DFT results

Task: estimate the RPBE on rescaled r2SCAN geometries result for the N–N interstitial–interstitial complex in Ru (P63/mmc) (96-site supercell, 4.31 Å apart, sharing no host neighbours, each N beside 6 Ru) (remark: not checked against measurements; may not be converged with the k-mesh).
Answer: binding energy (positive if they attract) 0.026 eV

Task: estimate the r2SCAN+rVV10 on rev-vdW-DF2 geometries result for an ordered monolayer of the phosphonic acid C8H19O3P (R-PO(OH)2 → RPO3H* + ½ H2, R = octyl) on unmodified copper (100) (4.51 molecules per nm², 2 per cell) (remark: this kind of calculation missed its lab check; such changes were mostly too negative).
Answer: change in work function on coating -0.87 eV

Task: estimate the transition-state theory on optB88-vdW//r2SCAN+rVV10 result for the reaction O-H* + MoO2Cl2 → O-MoO2Cl* + HCl at a full inhibitor layer of phenol (bound by phenol + OH* → C6H5O* + H2O; 3.6 per nm²), less one molecule per cell, on a-Al2O3 with a surface OH coverage of 7.2 per nm² (1.11 nm² cell, gas at 10 Pa) (remark: not checked against measurements; one patch of a glass that a learned potential made; the slab has a lower form; with estimated vibrations).
Answer: log10 of the net rate per site in s⁻¹, ignoring competing reactions (250 °C) 1.3, log10 of the net rate per site in s⁻¹, ignoring competing reactions (400 °C) 0.8 and log10 of the net rate per site in s⁻¹, ignoring competing reactions (550 °C) 0.5

Q: What does CCSD(T)//ωB97X-D3(BJ) give for the electron-impact fragmentation of InH(OH2) gas into the anion InH⁻ and the cation H2O⁺ (remark: not checked against measurements)?
A: The thermochemical threshold energy at 0 K is 12.49 eV.

Q: What does rev-vdW-DF2 give for a 5-atom Co cluster on bare monoclinic HfO2(-111) (unreacted with the surface) (remark: the same calculation in r2SCAN+rVV10 missed its lab check; the flat form isn't level)?
A: The energy of the heaped or upright form less the flat-lying form is 0.00 eV.

Task: estimate the DFT-HSE06 result for w-AlN with 12.5% O on the anion sublattice and 4.17% compensating vacancies on the cation sublattice (stress-free, Al46N42O6 cell).
Answer: static permittivity perpendicular to c (at fixed strain) 7.32 and static permittivity along c (at fixed strain) 9.84

Task: estimate the HSE06 on r2SCAN geometries result for an O atom (neighbours Ga at 1.93 Å (which has 4 O), Ga at 1.97 Å (5 O), Zn at 2.04 Å (5 O), Zn at 2.04 Å (4 O); 2.94 Å from the defect) at an O vacancy holding one H (charge +1; as H on metal; the missing O was bonded to 2 Ga and 2 Zn; nearest metals Zn at 1.8 Å, Zn at 2.0 Å, Ga at 2.5 Å, Zn at 3.0 Å and Ga at 3.0 Å) in Ga-Zn-O in the amorphous phase (Ga:Zn at. ratio 1:1) (remark: such values missed their lab check; a learned potential made the glass).
Answer: quadrupole coupling C_Q of ¹⁷O -3.05 MHz and field-gradient asymmetry η 0.73

Task: estimate the DFT-r2SCAN result for an O atom (neighbours Ga at 1.98 Å (which has 5 O), In at 2.19 Å (4 O), In at 2.21 Å (5 O), In at 2.23 Å (5 O); 2.47 Å from the defect) at an O vacancy holding two H (charge 0; as two H on metals; the missing O was bonded to 2 In and 1 Ga; nearest metals Ga at 1.8 Å, In at 2.3 Å, In at 2.4 Å, Ga at 3.2 Å and Ga at 3.4 Å) in amorphous InGaZnO4 of low density (5.24 g/cm³) (remark: not checked against measurements; a learned potential made the glass; with the core hole its sign may differ).
Answer: initial-state O 1s binding-energy shift (relative to its element's mean in the defect-free film) 0.64 eV and initial-state O 1s binding-energy shift (relative to the same atom without the defect) 0.52 eV

Q: What does DFT (LDA) give for vacancy-compensated Ca-doped Pca2₁ HfO2, Ca on 3.12% of cation sites and vacancies on 1.56% of O sites ((001) film at 0% biaxial strain, one quasi-random Hf31CaO63 cell, single domain, axis 1 the long one and 3 along the polarization as counted from fluorite) (remark: not checked against measurements)?
A: The piezoelectric constant e33 is -1.36 C/m², the piezoelectric constant e31 is -1.05 C/m², the piezoelectric constant e32 is -1.34 C/m², the piezoelectric constant e15 is -0.13 C/m² and the piezoelectric constant e24 is 0.66 C/m².

Q: What does DLPNO-CCSD(T)/CBS//B3LYP-D4 plus ωB97M-V/SMD solvation give for the reaction H2O2 + SiH(SiH3)3 → H2O + SiH(SiH3)2(OSiH3) in aqueous solution (undissociated molecules at 1 mol/L in pure water, no explicit solvent) (remark: checked against only a few measurements)?
A: The Gibbs energy of reaction at 25 °C is -485.8 kJ/mol.

Q: What does DFT-r2SCAN give for an O atom (bonded to 2 In and 1 Ga; 2.19 Å from the defect) at an O vacancy holding one H (charge -1; as H on metal; the missing O was bonded to 4 In; nearest metals In at 2.0 Å, In at 2.1 Å, In at 2.2 Å, In at 2.8 Å and Ga at 3.3 Å) in In-Ga-O in the amorphous phase (In:Ga at. ratio 1:2) (remark: not checked against measurements; a learned potential made the glass; metals trap two of the electrons, and in HSE06 such forms are almost never as stable as charge +1; without the cell's charged background, about 0.2 eV higher per unit of positive charge; with the core hole its sign may differ)?
A: The initial-state O 1s binding-energy shift (relative to its element's mean in the defect-free film) is -0.50 eV and the initial-state O 1s binding-energy shift (relative to the same atom without the defect) is -0.12 eV.

Task: estimate the transition-state theory on PBE0-D3(BJ) result for the gas-phase reaction Hf(OMe)4 + NH3 → Hf(NH2)(OMe)3 + MeOH (remark: not checked against measurements; the saddle lies below the separated products; the barrier from the reactants' complex may be much higher).
Answer: log10 of the rate per molecule in s⁻¹ under 100 Pa of the co-reactant (200 °C) -0.8, log10 of the rate per molecule in s⁻¹ under 100 Pa of the co-reactant (300 °C) -0.1 and log10 of the rate per molecule in s⁻¹ under 100 Pa of the co-reactant (400 °C) 0.5

Task: estimate the DFT-PBEsol result for the band of the antisymmetric deformation of GeH3 bonded to Si (2 modes per cell) at the reacting site after the step GeH4(g) → GeH3* + H* (at an adatom and the nearest rest atom (bare Si and bare Si)) on clean Si(111)-2×2 with adatoms (1.5 nm² cell) (remark: not checked against measurements; the product may have lower forms; rough, from few k-points).
Answer: infrared intensity (per cell, summed over both in-plane directions) 70 km/mol

Task: estimate the r2SCAN on HSE06 geometries result for the tin–oxygen complex (Sn_Si–O_i) in low quartz (SiO2) (charge +1, spin 1/2, about C1 symmetry, nucleus: O with 1 O at 1.32 Å and 1 Si at 1.74 Å, 1.32 Å from the atom with the most spin).
Answer: quadrupole coupling eQVzz/h of ¹⁷O -13.2 MHz and net spin on the atom (in its Voronoi cell) 0.397 electrons

Q: What does DFT-PBEsol give for aluminum–lithium divacancy in Al3Li (Pm-3m) (remark: not checked against measurements; its lowest form is 2 × Li vacancy plus Li on Al's site)?
A: The binding energy (positive if they attract) (Li vacancy and Al vacancy) is 0.00 eV.

Q: What does HSE06 on r2SCAN geometries give for an interstitial Al in OSG (SiCOH) (a quarter of bridging linkages CH2) (charge +1, mean over cells) (remark: not checked against measurements; the glass is a bond-switching model; an electronic state is unsure)?
A: The barrier to migrate 10 Å from its lowest site is 3.44 eV.